With transition-state theory on rev-vdW-DF2//r2SCAN+rVV10, we obtain for MoO2Cl2 adsorbed on a full inhibitor layer of hexanethiol (bound by HexSH → C6H13* + S* + ½ H2; 2.6 per nm²) on bare Mo(110) (1.54 nm² cell) (remark: not checked against measurements; the inhibitors move aside, over an unknown barrier; with estimated vibrations) an activation energy of non-dissociative desorption at 400 °C (Arrhenius) of 2.02 eV, a decadic logarithm of the molecular desorption rate constant in s⁻¹ at 250 °C of -1.3, a decadic logarithm of the molecular desorption rate constant in s⁻¹ at 400 °C of 3.1 and a decadic logarithm of the molecular desorption rate constant in s⁻¹ at 550 °C of 5.8.
With transition-state theory on r2SCAN+rVV10, we obtain for tetrakis(dimethylamido)hafnium adsorbed on a full inhibitor layer of trimethoxy(phenyl)silane (bound by SiPh(OMe)3 + H* → SiC8H11O2* + CH4O; 2.1 per nm²) on amorphous SiO2 with 4.1 OH per nm² (1.45 nm² cell) (remark: not checked against measurements; one patch of a glass that a learned potential made; the slab has a lower form; with estimated vibrations) an activation energy of non-dissociative desorption at 250 °C (Arrhenius) of 0.75 eV, a log10 A (s⁻¹), molecular desorption, 250 °C of 19.1, a decadic logarithm of the molecular desorption rate constant in s⁻¹ at 150 °C of 10.1, a decadic logarithm of the molecular desorption rate constant in s⁻¹ at 250 °C of 11.8 and a decadic logarithm of the molecular desorption rate constant in s⁻¹ at 350 °C of 13.0.
With transition-state theory on optB88-vdW//r2SCAN+rVV10, we obtain for WCl5 adsorbed on a full inhibitor layer of acetic acid (bound by AcOH + OH* → C2H3O2* + H2O; 5.4 per nm²) on amorphous Al2O3 with 7.2 OH per nm² (1.11 nm² cell) (remark: not checked against measurements; one patch of a glass that a learned potential made; the reference layer relaxed to a lower form; the slab has a lower form; with estimated vibrations) an activation energy of non-dissociative desorption at 400 °C (Arrhenius) of 1.22 eV, a decadic logarithm of the molecular desorption rate constant in s⁻¹ at 250 °C of 6.3, a decadic logarithm of the molecular desorption rate constant in s⁻¹ at 400 °C of 8.9 and a decadic logarithm of the molecular desorption rate constant in s⁻¹ at 550 °C of 10.6.
With transition-state theory on rev-vdW-DF2//r2SCAN+rVV10, we obtain for butanethiol adsorbed on amorphous Si3N4 with 4.3 NH2 and 4.3 NH per nm² (1.16 nm² cell) (remark: not checked against measurements; one patch of a glass that a learned potential made; the slab has a lower form) an activation energy of non-dissociative desorption at 250 °C (Arrhenius) of 0.61 eV, a decadic logarithm of the molecular desorption rate constant in s⁻¹ at 150 °C of 10.1, a decadic logarithm of the molecular desorption rate constant in s⁻¹ at 250 °C of 11.5, a decadic logarithm of the molecular desorption rate constant in s⁻¹ at 350 °C of 12.4 and a decadic logarithm of the molecular desorption rate constant in s⁻¹ at 450 °C of 13.1.
With transition-state theory on rev-vdW-DF2//r2SCAN+rVV10, we obtain for MoO2Cl2 adsorbed on a full inhibitor layer of acetic acid (bound by AcOH + OH* → C2H3O2* + H2O; 6.7 per nm²) on amorphous HfO₂ with 6.7×10¹⁴ OH/cm² (simulation cell cross-section 1.19 nm²) (remark: not checked against measurements; one patch of a glass that a learned potential made; with estimated vibrations) an activation energy of non-dissociative desorption at 400 °C (Arrhenius) of 0.86 eV, a decadic logarithm of the molecular desorption rate constant in s⁻¹ at 250 °C of 9.6, a decadic logarithm of the molecular desorption rate constant in s⁻¹ at 400 °C of 11.5 and a decadic logarithm of the molecular desorption rate constant in s⁻¹ at 550 °C of 12.6.
With transition-state theory on r2SCAN+rVV10, we obtain for (cyclopentadienyl)tris(dimethylamido)hafnium adsorbed on a full inhibitor layer of C6H6 (bound by C6H6 → C6H5* + ½ H2; 2.7 per nm²) on W(110) (clean surface) (simulation cell cross-section 1.48 nm²) (remark: not checked against measurements; with estimated vibrations) an activation energy of non-dissociative desorption at 250 °C (Arrhenius) of 0.80 eV, a log10 A (s⁻¹), molecular desorption, 250 °C of 19.1, a decadic logarithm of the molecular desorption rate constant in s⁻¹ at 150 °C of 9.6, a decadic logarithm of the molecular desorption rate constant in s⁻¹ at 250 °C of 11.4 and a decadic logarithm of the molecular desorption rate constant in s⁻¹ at 350 °C of 12.6.
Calculations on tetrakis(dimethylamido)hafnium adsorbed on a full inhibitor layer of 1,3-dimethylimidazol-2-ylidene (bound by IMe → C5H7N2* + ½ H2; 3.4 per nm²) on bare Cu(111) (1.48 nm² cell) with transition-state theory on r2SCAN+rVV10 (remark: not checked against measurements; with estimated vibrations) yield an activation energy of non-dissociative desorption at 250 °C (Arrhenius) of 0.65 eV, a log10 A (s⁻¹), molecular desorption, 250 °C of 19.1, a decadic logarithm of the molecular desorption rate constant in s⁻¹ at 150 °C of 11.3 and a decadic logarithm of the molecular desorption rate constant in s⁻¹ at 250 °C of 12.8.
With transition-state theory on r2SCAN+rVV10, we obtain for HfCl4 adsorbed on a full inhibitor layer of (dimethylamino)trimethylsilane (bound by SiMe3(NMe2) → SiC5H14N* + ½ H2; 1.9 per nm²), less one molecule per cell, on bare Ru(0001) (1.57 nm² cell) (remark: not checked against measurements; with estimated vibrations) an activation energy of non-dissociative desorption at 250 °C (Arrhenius) of 3.12 eV, a log10 A (s⁻¹), molecular desorption, 250 °C of 17.6, a decadic logarithm of the molecular desorption rate constant in s⁻¹ at 150 °C of -19.6, a decadic logarithm of the molecular desorption rate constant in s⁻¹ at 250 °C of -12.5 and a decadic logarithm of the molecular desorption rate constant in s⁻¹ at 350 °C of -7.6.
Calculations on (tert-butyl)(dimethylamino)dimethylsilane adsorbed on pristine (100) surface of TiN (simulation cell cross-section 1.16 nm²) with transition-state theory on r2SCAN+rVV10 (remark: not checked against measurements) yield an activation energy of non-dissociative desorption at 250 °C (Arrhenius) of 0.99 eV, a log10 A (s⁻¹), molecular desorption, 250 °C of 19.6, a decadic logarithm of the molecular desorption rate constant in s⁻¹ at 150 °C of 7.8, a decadic logarithm of the molecular desorption rate constant in s⁻¹ at 250 °C of 10.1, a decadic logarithm of the molecular desorption rate constant in s⁻¹ at 350 °C of 11.6 and a decadic logarithm of the molecular desorption rate constant in s⁻¹ at 450 °C of 12.7.
Calculations on H2O adsorbed on a full inhibitor layer of acetylacetone (enol) (bound by Hacac + OH* → C5H7O2* + H2O; 2.8 per nm²) on (0001) surface of wurtzite CoO bearing 5.7 bridging OH groups per square nanometre, representing cobalt native oxide (simulation cell cross-section 1.40 nm²) with transition-state theory on r2SCAN+rVV10 (remark: this method missed its lab check on layers' densities and losses; includes a rearrangement of the surface) yield an activation energy of non-dissociative desorption at 250 °C (Arrhenius) of 0.99 eV, a log10 A (s⁻¹), molecular desorption, 250 °C of 17.2, a decadic logarithm of the molecular desorption rate constant in s⁻¹ at 150 °C of 5.4, a decadic logarithm of the molecular desorption rate constant in s⁻¹ at 250 °C of 7.7, a decadic logarithm of the molecular desorption rate constant in s⁻¹ at 350 °C of 9.2 and a decadic logarithm of the molecular desorption rate constant in s⁻¹ at 450 °C of 10.3.
With transition-state theory on ωB97M-V//r2SCAN+rVV10, we obtain for H2 adsorbed on AlN(0001), with NH2 on three in four of the top Al atoms and NH3 on the rest, carrying the product of Mo(CO)6 → Mo(CO)5* + CO (simulation cell cross-section 1.00 nm²) (remark: not checked against measurements; the polar slab has an unscreened field) an activation energy of non-dissociative desorption at 250 °C (Arrhenius) of 0.00 eV, a decadic logarithm of the molecular desorption rate constant in s⁻¹ at 150 °C of 11.8, a decadic logarithm of the molecular desorption rate constant in s⁻¹ at 250 °C of 11.8, a decadic logarithm of the molecular desorption rate constant in s⁻¹ at 350 °C of 11.8 and a decadic logarithm of the molecular desorption rate constant in s⁻¹ at 450 °C of 11.8.